compound & symmetry & functional & mean separation ⟨d⟩ between zinc and its 3 closest neighbors [angstrom] & mean separation ⟨d⟩ between cadmium and its 3 closest neighbors [angstrom] \\
\hline
monoclinic Sr$_6$Ir$_3$ZnCd$_2$ & Cm & GGA-PBEsol & 2.477 & 2.662 \\